Within r²SCAN, WMo2Fe2P5 (tungsten molybdenum iron phosphide) [P-6m2, #187] (remark: the magnetic order is undecided) is found to have a max. atomic moment of 1.79 μ_B, a saturation magnetic polarisation J_s of 0.00 T, an abs(P(E_F)) of 0.0 % and a lowest energy among non-FM spin configurations, referenced to FM of -2 meV per magnetic atom. Within r²SCAN, Eu2NF2 [P-3m1] (remark: the magnetic order is undecided) is found to have a max. atomic moment of 6.37 μ_B, a saturation magnetic polarisation J_s of 1.92 T, an abs(P(E_F)) of 100 % and a lowest energy among non-FM spin configurations, referenced to FM of 1 meV per magnetic atom.